DFT results

With DFT-PBE, we obtain for Hg1 Nb4 Sn1 Ta2 in Pm, no. 6 a ρ_calc of 11.68 g/cc, an average nearest-neighbor distance of 2.718 Å, a length of lattice vector a of 5.319 Å, a cell length b of 5.281 Å, a unit cell dimension c of 5.331 Å and a β (conventional cell) of 91.27 °.

With DFT (r2SCAN), we obtain for Bi4 O4 Se1 Te1 in Cmmm, no. 65 an average distance between Te and its 20 nearest neighbours of 3.623 Å.

With DFT-PBE, we obtain for neutral zirconium on the niobium site in Mo1 N4 Nb1 Zr2 in Pmm2, no. 25 (periodic cell with 32 atoms) an average DOS within approximately ±0.4 eV of the Fermi level of 0.378 states/eV per atom.

Calculations on In6 S1 Se5 in Cm, no. 8 with DFT (r2SCAN) yield a conduction-band effective mass of 0.13 m0.

Calculations on a neutral I interstitial in CdCl2-type NiI2 in R-3m (24-atom cell) with rev-vdW-DF2 (remark: doubtful) yield a M_tot per cell of 0.001 μB and a largest on-site spin moment of 1.066 μB.

Calculations on Nb1 O8 Ti3 in Pmm2, no. 25 with DFT-PBE yield an average DOS within approximately ±0.4 eV of the Fermi level of 0.334 states/eV per atom.

With DFT-PBE, we obtain for the Co3 Fe1(1 1 0) surface in P4/mmm, no. 123 (3.5 Å thick) a net magnetic moment μ of 2.1 μB per atom.

With PW91, we obtain for substitutional rhodium on the iridium site in Ir1 O2 in P4₂/mnm, no. 136 (1 of 8 replaced) an average DOS within approximately ±0.4 eV of the Fermi level of 0.476 states/eV per atom.